Calculated properties

Calculations on the reaction MoCp2H2 → MoH(C5H5)2* + H* (MoCp2H2 = bis(cyclopentadienyl)dihydridomolybdenum) at a full inhibitor layer of acetylacetone (enol) (bound by Hacac → C5H7O2* + ½ H2; 2.7 per nm²), less one molecule per cell, on bare W(110) (1.48 nm² cell) with r²SCAN+rVV10 (remark: not checked against measurements; an unconfirmed saddle) yield a transition-state energy (relative to the separated reactants) of -2.86 eV and a shift of the transition-state energy by the inhibitor (inhibited less uninhibited surface, each at its best site) of 2.20 eV.
With HSE06 ΔSCF on r²SCAN+rVV10 geometries, we obtain for an F atom (bonded to Zr of the surface; one of 2 alike) of reacted NF3 (split into NO (with O from the slab, with no bond to the surface) and 3 × F (on Zr)) on ZrO₂(1̄11) (monoclinic, clean surface) (surface coverage 0.75 nm⁻²) (remark: its lab check passed, but had no case like this; other products may be lower) a core-level F 1s binding energy (from the vacuum level of the adsorbate-free surface, calibrated to one measured line) of 689.26 eV.
With HSE, we obtain for the hydrogen–hydrogen complex (Hᵢ–Hᵢ) in hafnon (HfSiO₄) (minimum-energy configuration at every charge state) (remark: the pair may not be bound; not checked against measurements) a transition level above valence band (+2/0) of 3.85 eV, a pressure coefficient of the transition level's height above the valence band (+2/0) of -3 meV/GPa and a pressure coefficient of the transition level's depth below the conduction band (+2/0) of 27 meV/GPa.
Calculations on gaseous ZrCpF3⁺ (doublet, cation of: (cyclopentadienyl)trifluorozirconium) with ωB97X-D3(BJ) yield a shortest Zr-C distance (center to ligand) of 2.603 Å, a longest Zr-C distance (center to ligand) of 2.658 Å, a Zr-F distance (center to ligand) of 1.877 Å, a smallest Cp-Zr-F angle of 106 degrees, a largest Cp-Zr-F angle of 113 degrees and a smallest F-Zr-F angle of 109 degrees.
With PBE0-D3(BJ)//ωB97X-D3(BJ), we obtain for the gas-phase dissociative ionization e⁻ + SbH2Ph → SbHPh + H⁺ + 2 e⁻ (remark: not checked against measurements) a thermochemical threshold energy at 0 K of 16.25 eV.
Calculations on the gas-phase reaction In(NMe2) → In + NMe2 with a collision-limit estimate on ωB97M-V//PBE0-D3(BJ) (remark: not checked against measurements; spin-orbit coupling is treated only roughly) yield a log10 of an upper bound on the high-pressure rate constant in s⁻¹ (200 °C) of -9.6, a log10 of an upper bound on the high-pressure rate constant in s⁻¹ (300 °C) of -5.1 and a log10 of an upper bound on the high-pressure rate constant in s⁻¹ (400 °C) of -1.9.
With scalar-relativistic r²SCAN, we obtain for a two-atom system of uncharged In and Pb in free space (most stable electronic state found) a highest occupied orbital energy (0.4 Å apart) of -3.99 eV, a highest occupied orbital energy (0.45 Å apart) of -2.86 eV, a highest occupied orbital energy (0.5 Å apart) of -2.84 eV, a highest occupied orbital energy (0.6 Å apart) of -3.05 eV, a highest occupied orbital energy (0.7 Å apart) of -2.52 eV and a highest occupied orbital energy (0.8 Å apart) of -1.58 eV.
With r²SCAN ΔSCF, we obtain for an O atom (neighbours Ga at 1.88 Å (which has 5 O), In at 2.05 Å (6 O), In at 2.18 Å (6 O); 2.75 Å from the defect) at interstitial H (charge -1; as H on metal; nearest metals Ga at 1.5 Å, Ga at 2.6 Å, Ga at 2.9 Å, In at 2.9 Å and In at 3.3 Å) in amorphous In-Ga mixed oxide with a molar In-to-Ga ratio of 2:1 (remark: not checked against measurements; a learned potential made the glass; usually not the lowest form at this charge; includes a lasting rearrangement of the glass; without the cell's charged background, about 0.2 eV higher per unit of positive charge) a core-level O 1s binding-energy shift (relative to its element's mean in the defect-free film) of -0.86 eV.
With transition-state theory on optB88-vdW//r²SCAN+rVV10, we obtain for the reaction aniline → NHPh* + H* (by N-H scission, opening one of the surface's Si-O bonds) on amorphous SiO2 with 4.1 F per nm² (1.45 nm² cell, gas at 10 Pa) (remark: r2SCAN+rVV10 missed its lab check on sticking probabilities; one patch of a glass that a learned potential made; the slab has a lower form; with estimated vibrations) a log10 of the rate constant of the reaction from the adsorbed state in s⁻¹ (250 °C) of -0.6.
With r²SCAN on HSE06 geometries, we obtain for interstitial N in beta-Ga2O3 (space group C2/m) (charge +2, spin 1/2, about C1 symmetry) a net spin on all the Ga atoms of 0.03 electrons, a net spin on all the N atoms of 0.62 electrons and a net spin on all the O atoms of 0.35 electrons.
Calculations on the reaction Cl* + H* → HCl(g) (recombinative desorption) at neighbouring atoms of two dimers in one row (Ge-Cl and Ge-H) on otherwise H-covered Ge(001) with a (2×1) reconstruction (periodic surface cell, 2.56 nm²) with rev-vdW-DF2//r²SCAN+rVV10 (remark: not checked against measurements) yield a reaction energy (to the separated products) of 1.92 eV.
With BEEF-vdW on rescaled rev-vdW-DF2 geometries, we obtain for substitutional Ge at a site 4.3 Å below the Rh(111) surface (remark: the same calculation in rev-vdW-DF2 missed its lab check on pure metals) a substitution energy (Ge taken from solid Ge, Rh returned to solid Rh) of -0.62 eV.
Calculations on a T-phase (P42/nmc) HfO₂ (101) film with 6 layers of metal ions and vacuum on both sides (indexing cell: 3.6 × 3.6 × 5.2 Å, surfaces: bare, defects per 45 Å² cell: 1 Ba_Hf and 1 V_O, dopant position: second cation layer) with r²SCAN+rVV10 (remark: not checked against measurements; the doped film is only metastable) yield a solution energy (taking up rock-salt BaO and giving off monoclinic HfO2) of 0.134 eV per Ba and a change on doping in the vacuum-level step (face near the dopants minus far face) of -0.59 eV.
With LAK on r²SCAN geometries, we obtain for an O atom (bonded to 3 Ga; 3.76 Å from the defect) at interstitial H (charge +1; as a hydroxyl; nearest metals Ga at 2.5 Å, In at 2.6 Å, In at 2.7 Å, In at 2.9 Å and Ga at 2.9 Å) in amorphous InGaZnO4 (remark: such values missed their lab check; a learned potential made the glass; includes a lasting rearrangement of the glass) a quadrupole coupling C_Q of ¹⁷O of 4.52 MHz.
With a collision-limit estimate on ωB97M(2)//PBE0-D3(BJ), we obtain for the gas-phase reaction GeH3(NHtBu) → GeH3 + NHtBu (remark: not checked against measurements) a log10 of an upper bound on the high-pressure rate constant in s⁻¹ (200 °C) of -17.6, a log10 of an upper bound on the high-pressure rate constant in s⁻¹ (300 °C) of -11.3 and a log10 of an upper bound on the high-pressure rate constant in s⁻¹ (400 °C) of -6.8.
Calculations on an S atom (in C2H5S; bonded to C, and to 3 Mo of the surface) of the adsorbed product of the step EtSH → SEt* + H* (EtSH dissociates at a bond to H) on bare Mo(110) (coverage 0.89 per nm²) with r²SCAN ΔSCF on r²SCAN+rVV10 geometries (remark: not checked against measurements; the product may have lower forms) yield a core-level S 2p3/2 binding-energy shift (relative to S bonded to H and C in gaseous EtSH, after adding the adsorbate-free surface's work function) of -1.78 eV, an initial-state part of the S 2p3/2 shift (relative to S bonded to H and C in gaseous EtSH, after adding the adsorbate-free surface's work function) of 1.90 eV and a final-state (screening) part of the S 2p3/2 shift (relative to S bonded to H and C in gaseous EtSH, after adding the adsorbate-free surface's work function) of -3.68 eV.
With RPBE + defect scattering theory, we obtain for aluminum on the rhenium site (Al_Re) in Al₆Re (space group Cmcm) (remark: not checked against measurements; only the initial slope, as a whole at.% may add far less; may not be converged with the cell's size) a residual resistivity in the dilute limit (averaged over directions) of 162 μΩ cm per at.%.
Calculations on 6.25% Si-substituted monoclinic HfO₂, P21/c, with dopant layers occupying successive neighbouring cation planes perpendicular to c of the polar phase (σ = 0, Hf₃₀Si₂O₆₄ supercell) with r²SCAN+rVV10 yield a mean Born effective charge of Si of 4.25 e, a mean Born effective charge of Hf of 5.10 e and a mean Born effective charge of O of -2.52 e.
Calculations on a free-standing 0.84 nm thick (001) film of NiSi (space group Pnma) (12 atomic layers, both faces Si-terminated and cut 0.59 Å above the next Ni layer, with 5.9 H atoms/nm² adsorbed in an ordered layer on the top face) with PBEsol on rescaled r²SCAN geometries yield a density of states at the Fermi level (per atom of the conductor) of 0.418 states/(eV atom).
With rev-vdW-DF2//r²SCAN+rVV10, we obtain for the reaction [C6H18NSi2]* + MoO2Cl2 → Cl* + [C6H18NSi2]MoO2Cl* at a full inhibitor layer of hexamethyldisilazane (bound by SiMe3(NHSiMe3) → Si2C6H18N* + ½ H2; 1.7 per nm²) on pristine TiN(100) (simulation cell cross-section 1.78 nm²) (remark: not checked against measurements; a lower path may exist; its electronic state is in doubt; the top may be a constrained point on the way into the layer) a transition-state energy (relative to the separated reactants) of -0.05 eV.
Calculations on the reaction Sc(CH3CH(CH2)CH3)I2* → Sc(CH3C(CH2)CH3)I2* + H* on Al/Sc-terminated Al3Sc(111) with RPBE//rev-vdW-DF2 (remark: this method puts whole depositions too far uphill) yield a reaction energy (each species adsorbed separately) of 0.01 eV.
With r²SCAN-D4/SMD//B3LYP-D4 with no outer waters and a literature proton hydration energy, we obtain for H⁺ release from [Mn(NH₃)₃(H₂O)₃]²⁺ yielding [Mn(NH₃)₃(OH)(H₂O)]⁺ + H₂O in water (remark: the same calculation in ωB97M-V/SMD missed its lab check; the method's mean absolute error on like measurements is 4.0 log units) a pKa at 25 °C of 11.3.
Calculations on Al-substituted rutile TiO₂ (16-f.u. supercell, 2 Al_Ti, 1 oxygen vacancy) ((110) film with 50% of its lattice mismatch to RuO₂ taken up as strain, most stable arrangement identified, monoclinic Cm, axes as in ideal rutile, taking a ≤ b) with DFT-LDA (remark: the same calculation in PBEsol on the r2SCAN+rVV10 structure missed its lab check; the rutile cell can't hold a distortion that may lower it; for one orientation of the dopants) yield an optical permittivity along a of 6.37, an optical permittivity along b of 6.37 and an optical permittivity along c of 7.54.
With r²SCAN, we obtain for a Ga atom (bonded to 4 O; 3.37 Å from the defect) at an O vacancy holding one H (charge -1; as H on metal; the missing O was bonded to 1 Ga and 3 Zn; nearest metals Ga at 1.6 Å, Zn at 1.6 Å, Ga at 2.0 Å, Ga at 3.2 Å and Ga at 3.3 Å) in amorphous 1:3:2 indium-gallium-zinc oxide (remark: such values missed their lab check; a learned potential made the glass; it may ionize in a larger cell; metals trap two of the electrons, and in HSE06 such forms are almost never as stable as charge +1) a quadrupole coupling C_Q of ⁷¹Ga of -11.7 MHz and a field-gradient asymmetry η of 0.58.